Relaxed structures from a DFT study of a Si vacancy near the interface of HfO2/SiO2 on Si0.5Ge0.5(001) strained to Si

They can include metastable forms and reference structures, such as a clean host or a free molecule. Learned potentials proposed many of the starting structures, and made any amorphous part.

A periodic cell (Ge40H4Hf33O130Si81, charge +1, net moment 1 μB), relaxed in r2SCAN:
288
Lattice="10.8885 0 0 0 10.8885 0 1.0953 -0.3708 38.3968" pbc="T T T"
O 2.819 2.719 0.061
O 8.278 8.103 0.109
Si 4.009 3.83 0.189
Si 9.434 9.244 0.165
Si 1.563 1.712 0.291
Si 1.944 7.027 0.258
Si 4.002 9.413 0.299
Si 7.184 6.936 0.372
Si 7.457 1.782 0.451
Si 9.089 3.595 0.482
Si 0.171 8.075 1.468
Si 8.442 0.013 1.601
Si 2.779 0.066 1.554
Si 5.614 2.716 1.58
Si 2.996 5.458 1.604
Ge 5.571 8.176 1.583
Ge 10.93 2.759 1.717
Si 8.267 5.382 1.731
Si 4.218 1.351 2.949
Ge 1.474 9.488 2.941
Ge 1.522 4.17 3.006
Si 9.73 6.767 2.971
Ge 6.981 9.572 2.978
Ge 9.707 1.289 3.15
Ge 6.886 4.056 3.114
Ge 4.281 6.788 3.08
Si 2.879 2.716 4.345
Si 8.348 8.142 4.338
Si 5.547 -0.008 4.384
Si 0.135 5.459 4.439
Si 2.888 8.198 4.388
Si 8.314 2.698 4.473
Ge 0.178 10.802 4.534
Ge 5.584 5.425 4.579
Ge 6.932 1.315 5.82
Ge 1.568 1.391 5.839
Si 9.688 4.071 5.821
Ge 1.544 6.816 5.777
Si 4.233 9.524 5.81
Ge 4.149 4.007 5.891
Ge 7.038 6.845 5.864
Ge 9.571 9.476 5.892
Si 2.925 0.009 7.231
Si 11.006 2.701 7.229
Si 8.36 5.411 7.238
Si 2.859 5.474 7.236
Ge 11.047 8.13 7.237
Si 5.581 8.173 7.231
Si 8.211 -0.017 7.327
Ge 5.572 2.622 7.313
Si 9.639 1.341 8.616
Ge 1.513 4.091 8.59
Ge 6.973 4.064 8.64
Si 4.269 6.783 8.594
Ge 1.527 9.566 8.604
Ge 9.675 6.79 8.657
Ge 4.241 1.226 8.807
Ge 6.804 9.518 8.801
Si 10.991 -0.008 9.987
Si 8.252 2.616 10.032
Si 2.939 2.823 10.022
Si 5.6 5.441 10.01
Ge 3.039 8.277 10.008
Ge 11.065 5.437 10.102
Si 8.363 8.201 10.069
Ge 5.16 10.51 10.676
Ge 1.561 1.379 11.234
Ge 9.59 4.037 11.412
Ge 6.996 6.801 11.378
Ge 1.625 6.88 11.434
Ge 6.906 1.268 11.537
Si 4.312 4.123 11.473
Si 9.702 9.548 11.471
Si 3.168 0.124 12.455
Ge 11.091 2.667 12.745
Si 3.017 5.552 12.826
Si 11.121 8.226 12.812
Ge 5.737 8.344 12.767
Si 8.364 -0.028 12.927
Si 5.665 2.783 12.908
Si 8.33 5.501 12.886
Ge 1.82 9.66 13.88
Ge 1.595 4.124 14.024
Si 4.289 1.34 14.137
Ge 9.789 1.297 14.245
Si 9.77 6.858 14.183
Ge 7.014 4.128 14.349
Ge 4.311 6.991 14.262
Ge 7.086 9.534 14.465
Si 0.652 0.199 15.409
Si 2.667 2.538 15.365
Si 10.947 5.244 15.383
Si 8.761 2.974 15.536
Si 3.354 8.832 15.5
Si 5.132 10.492 15.508
Si 5.904 5.83 15.636
Si 8.329 7.853 15.784
O 1.589 1.435 15.905
O 9.868 4.119 15.956
O 7.15 6.774 16.088
H 0.821 5.889 16.47
O 3.132 3.317 16.707
O 11.302 10.192 16.754
H 5.379 0.087 16.896
O 8.232 2.203 16.864
O 5.124 5.517 17.026
O 2.577 8.677 16.957
O 9 8.118 17.255
Si 1.364 9.376 17.813
O 6.539 3.653 18.124
Si 7.892 2.783 18.347
Si 2.645 3.408 18.259
O 10.098 5.943 18.305
O 1.12 4.011 18.359
Si 5.356 4.722 18.421
Si 9.864 7.532 18.518
O 11.307 8.27 18.513
O 9.276 3.515 18.81
O 2.727 1.936 18.89
O 3.876 4.254 18.918
O 2.012 10.316 18.95
Si 10.563 4.525 18.971
O 7.424 1.613 19.331
O 5.986 5.621 19.605
Si 2.111 0.791 19.838
O 9.073 7.785 19.932
O 0.607 1.3 20.199
O 6.688 10.134 20.301
O 10.792 4.769 20.537
Si 7.554 0.606 20.586
O 9.156 0.321 20.715
Si 6.43 5.233 21.123
O 2.97 0.596 21.183
Si 10.421 1.072 21.365
O 7.877 4.572 21.372
Si 9.242 8.033 21.537
Hf 6.033 8.854 21.641
O 5.328 4.199 21.748
O 6.428 6.706 21.823
O 10.417 8.992 21.889
O 7.125 1.245 21.994
O 3.291 5.791 21.98
Hf 9.761 4.505 22.147
O 10.065 2.459 22.204
O 4.186 8.264 22.189
O 9.358 6.619 22.384
O 7.902 8.619 22.357
O 2.905 3.168 22.477
Si 3.932 4.4 22.511
O 1.589 7.73 22.471
O 11.058 0.313 22.65
Si 3.054 7.219 22.689
O 5.42 10.32 22.908
Hf 3.194 1.065 23.104
Hf 0.731 9.266 23.444
O 11.332 4.843 23.463
O 2.619 9.991 23.605
Hf 7.62 6.676 23.652
Hf 6.617 0.88 23.88
O 4.94 1.989 23.918
O 1.63 1.843 24.039
O 6.511 5.048 24.139
O 3.878 4.635 24.167
Hf 10.472 1.571 24.274
O 8.448 2.018 24.334
O 8.9 4.897 24.257
O 3.386 7.244 24.364
O 5.918 7.653 24.357
Hf 1.887 3.857 24.494
Hf 4.47 9.229 24.46
O 11.499 7.857 24.979
Hf 10.466 6.06 25.058
O 8.767 7.48 25.109
O 10.677 10.637 25.056
O 6.257 10.174 25.225
Hf 7.541 3.641 25.338
Hf 5.077 5.956 25.306
O 3.752 0.36 25.387
O 11.039 3.099 25.577
O 1.417 5.507 25.786
O 6.62 1.701 25.879
Hf 4.578 2.224 26.056
O 2.752 3.038 26.218
O 5.623 4.041 26.246
Hf 2.19 7.342 26.336
O 3.75 8.797 26.358
O 6.734 6.297 26.647
O 3.794 6.049 26.831
O 8.643 9.792 26.849
O 9.824 6.017 26.931
Hf 6.858 -0.226 27.092
Hf 8.334 7.608 27.11
Hf 10.56 10.45 27.113
O 1.494 0.802 27.179
O 8.029 3.78 27.234
O 1.313 9.142 27.197
Hf 3.055 10.496 27.237
O 9.961 1.481 27.363
Hf 0.969 2.74 27.479
O 4.726 0.909 27.684
O 6.538 8.835 27.892
Hf 6.54 4.936 28.214
O 1.97 6.92 28.395
O 10.003 7.958 28.354
O 7.3 1.152 28.523
O 10.422 3.936 28.532
O 2.275 3.804 28.645
Hf 8.908 2.517 28.709
O 4.938 3.679 28.768
Hf 3.406 5.49 28.816
O 8.054 6.189 28.874
Hf 9.985 5.875 29.081
O 5.252 6.404 29.173
O 2.801 9.736 29.199
O 10.652 10.352 29.198
Hf 0.861 8.53 29.308
Hf 5.629 1.899 29.533
O 0.95 1.886 29.681
O 7.325 3.486 29.736
Hf 5.797 8.341 29.72
O 5.44 10.496 29.988
O 3.76 1.523 30.23
Hf 2.385 2.984 30.528
O 11.095 6.954 30.45
O 9.302 1.894 30.605
O 2.935 5.13 30.707
O 7.406 8.206 30.71
Hf 3.639 10.376 30.85
Hf 10.925 0.505 30.913
O 9.56 4.676 31.077
O 4.436 8.483 31.226
O 0.94 9.376 31.22
O 5.877 2.518 31.577
Hf 7.953 3.254 31.725
O 1.972 0.871 31.935
O 1.084 3.707 31.982
Si 10.603 4.515 32.291
Si 7.733 8.414 32.277
O 3.528 3.397 32.402
O 7.102 4.934 32.425
O 9.194 7.854 32.548
Hf 11.184 7.883 32.474
O 9.907 0.103 32.608
O 2.416 7.229 32.596
O 7.484 9.963 32.645
Si 4.854 2.615 32.85
Hf 2.538 5.199 32.783
O 7.834 1.719 32.969
O 11.257 5.828 32.957
O 3.237 9.85 33.033
O 6.526 7.6 33.101
O 4.28 1.134 33.229
Si 8.434 0.256 33.251
Si 2.769 0.487 33.321
O 4.746 5.955 33.276
Hf 4.079 7.965 33.29
O 9.795 3.588 33.396
Si 6.395 5.947 33.43
O 5.447 3.329 34.197
O 11.209 8.716 34.284
O 1.941 0.781 34.643
O 2.457 5.198 34.752
O 8.288 0.069 34.879
O 7.195 5.842 34.855
Si 10.001 3.433 35.054
O 3.44 7.616 35.158
O 11.52 2.878 35.425
O 8.804 2.513 35.6
O 9.662 4.912 35.602
O 9.271 7.46 35.61
O 3.498 2.532 35.692
Si 5.123 2.791 35.716
Si 10.772 8.127 35.71
O 6.21 1.566 35.85
Si 1.967 1.947 35.776
Si 8.504 6.046 35.804
Si 2.463 6.45 35.769
Si 7.824 1.243 35.883
O 11.846 6.976 36.084
O 5.448 3.77 36.992
O 10.816 9.194 36.977
O 1.869 1.238 37.238
O 2.884 5.871 37.242
O 7.897 5.937 37.316
O 8.143 0.779 37.394
H 5.723 9.616 37.476
H 10.666 3.658 37.554
O 3.979 7.933 38.258

A periodic cell (Ge40H4Hf33O130Si81, charge +1, net moment 1 μB), relaxed in r2SCAN:
288
Lattice="10.8885 0 0 0 10.8885 0 1.0953 -0.3708 38.3968" pbc="T T T"
O 2.843 2.755 0.028
O 8.313 8.132 0.076
Si 9.466 9.275 0.127
Si 4.031 3.867 0.151
Si 1.975 7.049 0.228
Si 4.045 9.44 0.221
Si 1.592 1.741 0.261
Si 7.217 6.968 0.339
Si 7.486 1.811 0.415
Si 9.124 3.624 0.43
Si 0.21 8.111 1.434
Si 2.835 0.094 1.493
Si 5.649 2.759 1.539
Ge 5.609 8.232 1.538
Si 8.479 0.049 1.569
Si 3.018 5.485 1.587
Ge 0.07 2.797 1.68
Si 8.313 5.411 1.685
Si 4.253 1.393 2.898
Si 9.77 6.796 2.927
Ge 1.538 9.521 2.877
Ge 7.023 9.612 2.943
Ge 1.545 4.191 2.985
Ge 4.313 6.847 3.019
Ge 9.745 1.326 3.11
Ge 6.923 4.097 3.064
Si 5.59 0.048 4.339
Si 2.908 2.737 4.32
Si 8.396 8.177 4.297
Si 8.353 2.744 4.435
Si 0.158 5.486 4.42
Si 2.918 8.232 4.361
Ge 5.625 5.49 4.504
Ge 0.256 10.844 4.458
Ge 1.608 1.401 5.826
Ge 6.973 1.371 5.775
Ge 4.171 4.109 5.807
Si 9.704 4.108 5.814
Ge 1.575 6.842 5.756
Ge 7.056 6.893 5.819
Ge 9.683 9.507 5.798
Si 4.274 9.575 5.755
Si 2.96 -0.001 7.213
Si 8.347 0.022 7.189
Si 11.054 2.74 7.2
Ge 5.605 2.765 7.207
Si 2.915 5.533 7.226
Si 8.359 5.467 7.219
Si 5.615 8.236 7.152
Ge 11.092 8.161 7.233
Ge 4.265 1.388 8.636
Si 9.695 1.365 8.569
Ge 1.565 4.13 8.567
Ge 6.855 4.253 8.635
Ge 9.694 6.811 8.647
Ge 1.707 9.42 8.633
Ge 7.002 9.533 8.585
Si 3.209 7.894 9.936
Si 11.049 -0.066 9.962
Si 8.29 2.743 9.981
Si 2.941 2.823 10.017
Si 5.349 5.681 10.004
Ge 5.668 0.02 10.061
Ge 11.09 5.444 10.079
Si 8.344 8.194 10.055
Ge 1.548 1.359 11.228
Ge 9.615 4.075 11.404
Ge 1.645 6.845 11.418
Ge 6.927 6.81 11.389
Ge 4.307 9.453 11.39
Si 9.692 9.54 11.443
Ge 7.03 1.396 11.506
Si 4.284 4.155 11.461
Si 2.912 0.051 12.636
Ge 11.044 2.633 12.713
Si 8.277 5.455 12.828
Si 11.072 8.181 12.79
Si 8.344 -0.048 12.926
Si 5.616 2.757 12.877
Si 2.952 5.495 12.875
Ge 5.695 8.196 12.956
Ge 1.527 4.061 14.047
Ge 1.611 9.594 14.045
Si 4.232 1.303 14.131
Si 9.687 6.818 14.144
Ge 9.748 1.289 14.263
Ge 6.95 4.114 14.327
Ge 4.21 6.888 14.386
Ge 7.046 9.544 14.512
Si 2.631 2.494 15.386
Si 10.874 5.221 15.364
Si 0.54 0.175 15.534
Si 8.69 2.969 15.515
Si 3.267 8.794 15.549
Si 5.053 10.461 15.529
Si 5.84 5.777 15.673
Si 8.274 7.83 15.781
O 1.571 1.375 15.931
O 9.787 4.115 15.958
O 7.068 6.774 16.067
H 0.737 5.888 16.448
O 3.109 3.282 16.72
O 8.167 2.191 16.842
H 5.278 0.079 16.912
O 11.202 10.249 16.932
O 2.5 8.683 17.015
O 5.124 5.433 17.084
O 8.97 8.049 17.251
Si 1.296 9.36 17.899
O 6.504 3.571 18.217
Si 2.619 3.354 18.271
O 10.059 5.885 18.323
Si 7.874 2.718 18.352
O 1.095 3.958 18.361
Si 5.331 4.651 18.479
Si 9.819 7.473 18.529
O 11.256 8.217 18.558
O 9.261 3.446 18.813
O 2.702 1.871 18.879
O 3.843 4.191 18.959
Si 10.539 4.467 18.976
O 1.977 10.248 19.058
O 7.447 1.507 19.302
O 5.955 5.579 19.642
Si 2.096 0.761 19.873
O 9.024 7.732 19.943
O 0.6 1.297 20.23
O 6.695 10.07 20.31
O 10.775 4.709 20.541
Si 7.558 0.544 20.587
O 9.16 0.271 20.74
O 2.971 0.59 21.21
Si 6.421 5.189 21.15
Si 10.412 1.041 21.385
O 7.869 4.529 21.389
Si 9.231 7.994 21.542
Hf 6.031 8.806 21.653
O 5.323 4.151 21.776
O 6.424 6.665 21.844
O 10.413 8.949 21.879
O 7.116 1.205 21.982
O 3.294 5.756 21.99
O 10.053 2.422 22.231
Hf 9.754 4.469 22.158
O 4.178 8.233 22.199
O 9.354 6.582 22.392
O 7.899 8.58 22.377
O 2.886 3.143 22.503
Si 3.925 4.365 22.529
O 1.582 7.691 22.474
O 11.053 0.277 22.664
Si 3.048 7.185 22.694
O 5.419 10.285 22.908
Hf 3.184 1.037 23.13
Hf 0.722 9.23 23.441
O 11.327 4.819 23.468
O 2.61 9.955 23.612
Hf 7.621 6.647 23.664
Hf 6.611 0.853 23.873
O 4.939 1.966 23.917
O 1.615 1.812 24.057
O 6.506 5.018 24.144
O 3.873 4.605 24.183
Hf 10.462 1.538 24.289
O 8.437 1.987 24.337
O 8.895 4.87 24.27
O 3.382 7.212 24.37
O 5.915 7.627 24.36
Hf 1.877 3.829 24.499
Hf 4.466 9.198 24.455
O 11.496 7.828 24.981
Hf 10.465 6.033 25.063
O 8.77 7.459 25.114
O 10.665 10.6 25.06
O 6.247 10.151 25.223
Hf 7.536 3.612 25.338
Hf 5.074 5.932 25.309
O 3.743 0.343 25.378
O 11.029 3.079 25.583
O 1.414 5.482 25.793
O 6.613 1.675 25.88
Hf 4.575 2.207 26.052
O 2.746 3.011 26.224
O 5.621 4.019 26.254
Hf 2.187 7.32 26.333
O 3.746 8.777 26.355
O 6.733 6.276 26.646
O 3.793 6.03 26.833
O 8.632 9.772 26.849
O 9.822 5.995 26.935
Hf 6.848 -0.245 27.088
Hf 8.33 7.59 27.109
Hf 10.551 10.422 27.113
O 1.483 0.778 27.174
O 8.028 3.76 27.231
O 1.309 9.121 27.192
Hf 3.048 10.478 27.226
O 9.953 1.456 27.355
Hf 0.967 2.718 27.479
O 4.719 0.89 27.678
O 6.528 8.813 27.883
Hf 6.539 4.918 28.214
O 10.004 7.946 28.346
O 1.97 6.902 28.394
O 7.296 1.133 28.52
O 10.42 3.914 28.529
O 2.271 3.791 28.644
Hf 8.906 2.496 28.7
O 4.934 3.664 28.772
Hf 3.407 5.473 28.813
O 8.053 6.173 28.873
Hf 9.985 5.856 29.073
O 5.253 6.386 29.172
O 2.799 9.719 29.187
O 10.649 10.335 29.199
Hf 0.864 8.514 29.299
Hf 5.627 1.881 29.526
O 0.954 1.868 29.674
O 7.326 3.47 29.727
Hf 5.798 8.324 29.712
O 5.437 10.478 29.98
O 3.76 1.506 30.225
O 11.095 6.942 30.443
Hf 2.387 2.969 30.521
O 9.305 1.882 30.599
O 2.936 5.116 30.704
O 7.413 8.202 30.695
Hf 3.634 10.359 30.837
Hf 10.927 0.492 30.906
O 9.563 4.667 31.063
O 4.432 8.466 31.212
O 0.953 9.364 31.21
O 5.88 2.506 31.565
Hf 7.956 3.244 31.713
O 1.976 0.86 31.928
O 1.085 3.693 31.973
Si 10.605 4.505 32.276
Si 7.739 8.408 32.262
O 3.529 3.384 32.396
O 7.106 4.928 32.406
O 9.199 7.848 32.538
Hf 11.19 7.869 32.456
O 9.909 0.093 32.602
O 2.42 7.216 32.586
O 7.486 9.956 32.634
Si 4.859 2.604 32.836
Hf 2.539 5.188 32.773
O 11.26 5.815 32.947
O 7.835 1.712 32.96
O 3.247 9.841 33.023
O 6.528 7.593 33.081
Si 8.435 0.249 33.239
O 4.29 1.126 33.226
Si 2.779 0.478 33.311
O 4.752 5.945 33.266
Hf 4.086 7.955 33.272
O 9.792 3.582 33.379
Si 6.401 5.941 33.412
O 5.463 3.327 34.173
O 11.229 8.718 34.259
O 1.952 0.778 34.633
O 2.461 5.195 34.743
O 7.209 5.843 34.833
O 8.287 0.066 34.868
Si 10.007 3.435 35.034
O 3.448 7.617 35.143
O 11.528 2.881 35.398
O 8.811 2.516 35.586
O 9.672 4.915 35.58
O 9.288 7.469 35.584
O 3.508 2.544 35.667
Si 5.133 2.803 35.693
Si 10.789 8.136 35.684
O 6.217 1.576 35.844
Si 1.978 1.956 35.751
Si 8.519 6.056 35.777
Si 2.471 6.453 35.752
Si 7.829 1.247 35.865
O 11.856 6.983 36.071
O 10.839 9.219 36.938
O 5.461 3.801 36.953
O 1.885 1.256 37.218
O 2.899 5.88 37.224
O 7.916 5.961 37.291
O 8.157 0.781 37.375
H 5.742 9.62 37.376
H 10.711 3.686 37.506
O 4.027 7.939 38.222

A periodic cell (Ge40H4Hf33O130Si81, charge +2), relaxed in r2SCAN:
288
Lattice="10.8885 0 0 0 10.8885 0 1.0953 -0.3708 38.3968" pbc="T T T"
O 2.862 2.744 0.081
O 8.323 8.131 0.125
Si 9.477 9.272 0.145
Si 4.041 3.866 0.163
Si 1.967 7.046 0.241
Si 4.044 9.438 0.244
Si 1.605 1.735 0.28
Si 7.493 1.817 0.432
Si 7.248 6.948 0.363
Si 9.139 3.632 0.46
Si 2.849 0.089 1.546
Si 0.204 8.101 1.483
Ge 5.613 8.205 1.546
Si 8.479 0.041 1.585
Si 5.658 2.765 1.578
Si 3.028 5.493 1.601
Ge 0.088 2.803 1.708
Si 8.354 5.411 1.752
Si 4.261 1.403 2.939
Ge 1.551 9.494 2.915
Ge 7.016 9.59 2.945
Ge 1.566 4.209 3.002
Ge 4.32 6.84 3.044
Si 9.792 6.799 3.034
Ge 9.751 1.32 3.11
Ge 6.93 4.109 3.098
Si 5.596 0.016 4.353
Si 8.373 2.744 4.445
Si 2.913 2.767 4.356
Si 2.937 8.209 4.43
Si 8.332 8.159 4.375
Si 0.257 5.498 4.521
Ge 0.254 10.831 4.466
Ge 5.623 5.493 4.556
Ge 7.012 1.315 5.741
Ge 1.576 1.439 5.802
Si 9.708 4.132 5.811
Ge 9.697 9.471 5.793
Si 4.257 9.593 5.795
Ge 4.208 4.096 5.873
Ge 1.761 6.777 5.948
Ge 6.919 6.934 5.962
Si 8.372 -0.006 7.185
Si 2.917 0.059 7.18
Ge 5.649 2.67 7.175
Si 11.036 2.757 7.198
Si 8.342 5.467 7.218
Ge 0.216 8.127 7.24
Si 5.383 8.253 7.395
Si 3.206 5.473 7.578
Ge 4.252 1.377 8.63
Si 9.689 1.368 8.557
Ge 1.567 4.092 8.588
Ge 6.952 4.096 8.584
Ge 9.683 6.798 8.641
Ge 6.988 9.546 8.573
Ge 1.583 9.568 8.582
Si 3.156 8.185 9.749
Si 5.287 5.382 9.754
Si 10.968 -0.045 9.964
Si 2.894 2.745 10.034
Si 8.333 2.704 9.985
Si 8.292 8.165 10.032
Ge 5.693 0.056 10.057
Ge 11.1 5.441 10.073
Ge 1.484 1.326 11.246
Ge 6.768 6.749 11.211
Ge 1.723 6.885 11.276
Si 4.257 4.073 11.425
Ge 9.61 4.085 11.395
Ge 4.304 9.51 11.358
Si 9.653 9.505 11.416
Ge 7.052 1.398 11.51
Si 2.876 0.044 12.642
Ge 11.021 2.639 12.726
Si 8.178 5.455 12.736
Si 11.088 8.16 12.714
Si 2.969 5.51 12.788
Si 8.333 -0.076 12.909
Si 5.607 2.733 12.867
Ge 5.643 8.145 12.873
Ge 1.533 4.096 13.994
Si 9.64 6.805 14.034
Ge 1.584 9.564 14.025
Si 4.218 1.29 14.117
Ge 9.72 1.27 14.25
Ge 6.924 4.109 14.299
Ge 4.188 6.87 14.355
Ge 7.015 9.496 14.441
Si 10.834 5.232 15.29
Si 2.622 2.515 15.356
Si 0.526 0.175 15.513
Si 8.668 2.962 15.493
Si 3.242 8.774 15.528
Si 5.04 10.427 15.488
Si 5.825 5.768 15.656
Si 8.273 7.816 15.734
O 1.545 1.397 15.856
O 9.777 4.108 15.891
O 7.072 6.753 16.01
H 0.657 5.955 16.364
O 3.087 3.291 16.693
O 8.147 2.195 16.82
H 5.314 0.018 16.87
O 11.216 10.263 16.914
O 2.494 8.678 16.995
O 5.113 5.452 17.068
O 8.978 8.037 17.192
Si 1.298 9.364 17.892
O 6.492 3.583 18.174
Si 7.859 2.726 18.338
Si 2.602 3.36 18.255
O 1.082 3.971 18.328
O 10.053 5.889 18.29
Si 5.322 4.659 18.467
Si 9.81 7.476 18.503
O 11.245 8.224 18.526
O 2.679 1.872 18.848
O 9.251 3.456 18.772
O 3.832 4.192 18.93
Si 10.527 4.475 18.959
O 1.984 10.251 19.041
O 7.429 1.522 19.29
O 5.95 5.576 19.629
Si 2.091 0.766 19.866
O 9.016 7.744 19.91
O 0.592 1.288 20.217
O 6.678 10.083 20.298
O 10.763 4.713 20.52
Si 7.543 0.556 20.58
O 9.147 0.283 20.719
Si 6.421 5.194 21.143
O 2.972 0.603 21.195
Si 10.4 1.044 21.376
O 7.868 4.53 21.367
Si 9.228 8.001 21.518
Hf 6.025 8.818 21.651
O 5.322 4.157 21.768
O 6.424 6.672 21.829
O 10.421 8.947 21.847
O 7.108 1.216 21.976
O 3.296 5.762 21.985
O 10.05 2.429 22.215
Hf 9.751 4.475 22.152
O 4.175 8.239 22.187
O 9.345 6.587 22.364
O 7.902 8.592 22.356
O 2.89 3.149 22.498
Si 3.928 4.372 22.527
O 1.582 7.693 22.469
O 11.031 0.276 22.657
Si 3.049 7.19 22.69
O 5.412 10.296 22.906
Hf 3.186 1.042 23.124
Hf 0.717 9.231 23.429
O 11.326 4.823 23.459
O 2.603 9.963 23.602
Hf 7.621 6.657 23.654
Hf 6.61 0.861 23.872
O 4.936 1.972 23.917
O 1.612 1.815 24.043
O 6.508 5.029 24.141
O 3.874 4.612 24.18
Hf 10.46 1.543 24.284
O 8.437 1.995 24.329
O 8.896 4.877 24.255
O 5.916 7.636 24.349
O 3.383 7.22 24.365
Hf 1.877 3.833 24.493
Hf 4.462 9.207 24.455
O 11.494 7.832 24.974
Hf 10.465 6.035 25.059
O 8.77 7.461 25.107
O 10.669 10.608 25.059
O 6.247 10.158 25.222
Hf 7.536 3.62 25.337
Hf 5.076 5.94 25.307
O 3.741 0.344 25.376
O 11.03 3.083 25.578
O 1.415 5.486 25.786
O 6.615 1.683 25.876
Hf 4.576 2.212 26.052
O 2.745 3.015 26.218
O 5.621 4.025 26.251
Hf 2.186 7.324 26.331
O 3.746 8.779 26.354
O 6.734 6.282 26.646
O 3.793 6.035 26.832
O 8.637 9.775 26.846
O 9.822 5.998 26.932
Hf 6.853 -0.243 27.087
Hf 8.334 7.593 27.106
Hf 10.556 10.429 27.111
O 1.488 0.784 27.181
O 8.028 3.762 27.232
O 1.31 9.124 27.192
Hf 3.051 10.481 27.228
O 9.958 1.462 27.359
Hf 0.968 2.724 27.476
O 4.72 0.894 27.679
O 6.538 8.816 27.889
Hf 6.54 4.922 28.214
O 10.006 7.945 28.349
O 1.963 6.901 28.393
O 7.297 1.136 28.52
O 10.421 3.918 28.533
O 2.275 3.792 28.646
Hf 8.907 2.5 28.702
O 4.938 3.664 28.774
Hf 3.406 5.479 28.812
O 8.056 6.175 28.875
Hf 9.988 5.862 29.073
O 5.254 6.39 29.174
O 2.802 9.716 29.189
O 10.653 10.337 29.202
Hf 0.865 8.518 29.3
Hf 5.63 1.883 29.527
O 0.958 1.871 29.687
O 7.328 3.473 29.735
Hf 5.809 8.325 29.718
O 5.438 10.474 29.982
O 3.766 1.504 30.237
Hf 2.395 2.971 30.523
O 11.094 6.947 30.452
O 9.303 1.879 30.604
O 2.94 5.122 30.709
O 7.419 8.204 30.712
Hf 3.635 10.355 30.84
Hf 10.931 0.494 30.91
O 9.568 4.661 31.079
O 4.443 8.464 31.225
O 0.962 9.366 31.216
O 5.89 2.501 31.576
Hf 7.962 3.241 31.716
O 1.983 0.859 31.943
O 1.099 3.695 31.982
Si 10.617 4.503 32.286
Si 7.748 8.411 32.278
O 3.542 3.389 32.401
O 7.125 4.922 32.44
Hf 11.198 7.869 32.456
O 9.921 0.096 32.615
O 2.43 7.218 32.6
O 9.208 7.854 32.559
O 7.495 9.959 32.656
Si 4.868 2.606 32.844
Hf 2.549 5.189 32.774
O 7.848 1.719 32.985
O 11.27 5.816 32.955
O 3.261 9.842 33.036
O 6.543 7.593 33.104
Si 8.448 0.252 33.252
Si 2.788 0.477 33.322
O 4.295 1.135 33.254
O 4.767 5.946 33.286
Hf 4.099 7.956 33.276
O 9.82 3.574 33.398
Si 6.416 5.942 33.434
O 5.466 3.329 34.189
O 11.241 8.707 34.276
O 1.968 0.774 34.653
O 2.47 5.193 34.755
O 8.308 0.071 34.887
O 7.219 5.846 34.867
Si 10.027 3.432 35.045
O 3.464 7.618 35.161
O 11.542 2.874 35.439
O 8.83 2.523 35.618
O 9.697 4.914 35.595
O 9.301 7.465 35.627
O 3.521 2.539 35.709
Si 5.144 2.8 35.701
Si 10.806 8.128 35.698
Si 1.992 1.949 35.769
Si 8.539 6.046 35.795
Si 2.487 6.452 35.756
Si 7.845 1.254 35.874
O 6.232 1.58 35.865
O 11.875 6.983 36.104
O 5.471 3.794 36.975
O 10.856 9.21 36.965
O 1.901 1.248 37.246
O 2.916 5.881 37.239
O 7.96 5.926 37.327
O 8.159 0.794 37.398
H 5.732 9.621 37.398
H 10.72 3.724 37.545
O 3.998 7.961 38.269
